Simulation summary

- white tin (tin), +1.6% (001) biaxial strain: r2SCAN meta-GGA resistivity times mean free path, ρλ (in the basal plane) 8.296 10⁻¹⁶ Ω m², resistivity times mean free path, ρλ (along c) 9.789 10⁻¹⁶ Ω m², mean in-plane stress, positive in tension 1.081 GPa
- MoP [P-6m2], at 8 GPa: r2SCAN meta-GGA resistivity times mean free path, ρλ (in the basal plane) 12.74 10⁻¹⁶ Ω m², resistivity times mean free path, ρλ (along c) 9.014 10⁻¹⁶ Ω m²
- YAg2B2C [I4/mmm]: GGA-PBEsol resistivity times mean free path, ρλ (in the basal plane) 13.67 10⁻¹⁶ Ω m², resistivity times mean free path, ρλ (along c) 16.79 10⁻¹⁶ Ω m², Poisson's ratio (Hill average) 0.340, longitudinal speed of sound in a polycrystal 5.614 km/s, transverse speed of sound in a polycrystal 2.768 km/s, elastic Debye temperature 389.9 K
- TaTiC₂ [P4/mmm, no. 123]: GGA-PBEsol resistivity times mean free path, ρλ (in the basal plane) 9.272 10⁻¹⁶ Ω m², resistivity times mean free path, ρλ (along c) 9.293 10⁻¹⁶ Ω m²
- TiAg [P4/nmm]: GGA-PBEsol resistivity times mean free path, ρλ (in the basal plane) 11.29 10⁻¹⁶ Ω m², resistivity times mean free path, ρλ (along c) 19.12 10⁻¹⁶ Ω m²
- NbPt [P6₃/mmc, no. 194], in the unit cell of NbCu: r2SCAN meta-GGA resistivity times mean free path, ρλ (in the basal plane) 8.998 10⁻¹⁶ Ω m², resistivity times mean free path, ρλ (along c) 7.686 10⁻¹⁶ Ω m²
- ScIrSi₃ [I4mm, no. 107]: r2SCAN meta-GGA resistivity times mean free path, ρλ (in the basal plane) 20.16 10⁻¹⁶ Ω m², resistivity times mean free path, ρλ (along c) 18.56 10⁻¹⁶ Ω m², Poisson's ratio (Hill average) 0.352, longitudinal speed of sound in a polycrystal 5.505 km/s, transverse speed of sound in a polycrystal 2.631 km/s, elastic Debye temperature 348.2 K
- TaV₂CN₂ [P3m1, no. 156]: GGA-PBEsol resistivity times mean free path, ρλ (in the basal plane) 9.273 10⁻¹⁶ Ω m², resistivity times mean free path, ρλ (along c) 92.22 10⁻¹⁶ Ω m², Poisson's ratio (Hill average) 0.231, longitudinal speed of sound in a polycrystal 8.072 km/s, transverse speed of sound in a polycrystal 4.774 km/s, elastic Debye temperature 746.6 K
- α-Ti [P63/mmc], +1.6% biaxial strain in the (0001) plane, other dimensions held: GGA-PBEsol resistivity times mean free path, ρλ (in the basal plane) 12.05 10⁻¹⁶ Ω m², resistivity times mean free path, ρλ (along c) 10.53 10⁻¹⁶ Ω m², energy relative to the unstrained cell 6.912 meV/atom, mean in-plane stress, positive in tension 4.084 GPa
- δ-TiCu [P4/mmm, no. 123]: GGA-PBEsol resistivity times mean free path, ρλ (in the basal plane) 4.715 10⁻¹⁶ Ω m², resistivity times mean free path, ρλ (along c) 7.116 10⁻¹⁶ Ω m²
- Hf2CuAl [P4/mmm]: GGA-PBEsol resistivity times mean free path, ρλ (in the basal plane) 9.946 10⁻¹⁶ Ω m², Poisson's ratio (Hill average) 0.306, longitudinal speed of sound in a polycrystal 4.312 km/s, transverse speed of sound in a polycrystal 2.279 km/s, elastic Debye temperature 294.1 K
- Ti₂VCN₂ [I4mm, no. 107]: GGA-PBEsol resistivity times mean free path, ρλ (in the basal plane) 6.297 10⁻¹⁶ Ω m², resistivity times mean free path, ρλ (along c) 17.44 10⁻¹⁶ Ω m², Poisson's ratio (Hill average) 0.217, longitudinal speed of sound in a polycrystal 10.15 km/s, transverse speed of sound in a polycrystal 6.104 km/s, elastic Debye temperature 959.9 K